Simulation summary

1. RbKCl2 [R-3m], (11-20) surface, 6.8 Å film: PBE+D3(BJ) (remark: doubtful: it includes the strain energy of another functional's geometry) specific surface energy 0.35 J/m^2
2. tetragonal HfO2 [P4_2/nmc, tetragonal], La_{Hf}, +0.5% (001) epitaxial strain, dopant fraction 1/8: MACE-MPA-0 (machine-learned potential) ΔE_sub 2.89 eV
3. tetragonal ZrOS [P4/nmm, tetragonal], (100)-oriented surface, 7.2 Å thick film: r²SCAN average nearest-neighbor distance ⟨d_NN⟩ 2.290 Å, film thickness t from the outermost nuclear positions 6.688 Å, shortest interatomic distance 2.013 Å
4. tetragonal Ga4Sb3Bi [P-4m2, tetragonal], Zn_{Ga} (next to 2 Bi and 2 Sb), 1 of 16 replaced: PBE ΔE_sub 0.26 eV
5. monoclinic Si4GeCSn2 [Cm, monoclinic]: PBE (remark: doubtful: it includes the strain energy of another functional's geometry) enthalpy of formation 0.29 eV per atom
6. WMoSi4 [Cmme], neutral N interstitial, 36-atom cell, from the pure elements: optB88-vdW (remark: doubtful: it includes the strain energy of another functional's geometry) defect formation energy 2.80 eV
7. GaAl2N3 [Cmc21]: MACE-MPA-0 (machine-learned potential) enthalpy of formation -1.15 eV per atom
8. Hf4ZrN5 [I4/mmm]: PBEsol lattice parameter a 3.182 Å, c-axis lattice parameter 22.56 Å
9. monoclinic Sn2Si4C5Ge [Cm, monoclinic]: PBEsol cell volume per atom 13.5 Å³/atom
10. monoclinic AgAu3Hg4Te4I4 [Pm, monoclinic]: PET-OMAD-S (machine-learned potential) (remark: doubtful: the cell and its end members may not have kept one structure) enthalpy of mixing ΔH_mix from the Pmma end members AgHgTeI and AuHgTeI -0.780 meV per atom
11. trigonal InGa2Al3N6 [P3m1, trigonal], Ga_{Al}⁰ (site 1 of 3), periodic cell with 36 atoms: LDA computed width of the largest electronic gap close to E_F 1.358 eV, computed HOMO-LUMO gap 1.358 eV
12. MnP-type NiSi [Pnma], (001) surface, 5.6 Å film: PBEsol specific surface energy 2.16 J/m^2
13. 1T-NbS2, two-dimensional structure, 1 ML: PBE+D3(BJ) work function Φ 5.30 eV
14. triclinic BiSbTe3 [P1, triclinic]: r2SCANh computed width of the largest electronic gap close to E_F 0.610 eV, computed HOMO-LUMO gap 0.610 eV
15. MgScIn5HfO12 [C2]: LDA (remark: doubtful: it includes the strain energy of another functional's geometry) enthalpy of mixing ΔH_mix from the C2 end members MgSc6HfO12 and MgIn6HfO12 -3.043 meV per atom
16. W2S3Se [C2/m], sheet, 2 layers: PBE0@PBE computed bandgap 2.54 eV
17. trigonal Pt3SSe5 [P31m, trigonal], two-dimensional structure, 1 ML: PBE+D3(BJ) enthalpy of formation -0.24 eV per atom
18. tetragonal K2PtH4 [I4/mmm, tetragonal], Ca_{K}, 1 of 8 replaced: PBEsol lattice parameter a 5.528 Å, c-axis lattice parameter 7.700 Å, mean dopant-site bond length (CN = 8) 2.520 Å, relative change in volume per atom -4.374 %
19. monoclinic W2MoS3Se3 [Cm, monoclinic], two-dimensional structure, 1 ML: r2SCAN+rVV10 (remark: doubtful) ionization potential 5.52 eV
20. monoclinic InAl2N3 [Cm, monoclinic], V_{Al}⁰ (site 2 of 4), periodic cell with 36 atoms: HSE06@PBE computed width of the largest electronic gap close to E_F 1.020 eV, computed HOMO-LUMO gap 0.458 eV, net μ_spin per cell 2.999 Bohr magnetons, largest atomic spin magnetic moment 0.231 Bohr magnetons
21. monoclinic NaOH, (010)-oriented surface, 15.2 Å thick film: r2SCAN+D3(BJ) computed bandgap 3.07 eV
22. Na3Cl2I [P-3m1]: vdW-DF2 harmonic average of the effective mass of holes over crystal directions 0.799 m0
23. CaF2-type CoSi2, V_{Si}⁰, 24-atom host supercell, Si-rich regime: PBEsol defect formation energy 2.86 eV
24. rhombohedral ordered InP0.5As0.5 [R3m, rhombohedral], (11-20)-oriented surface, 8.6 Å thick film: PW91 (remark: doubtful: it includes the strain energy of another functional's geometry) specific surface energy 0.50 J/m^2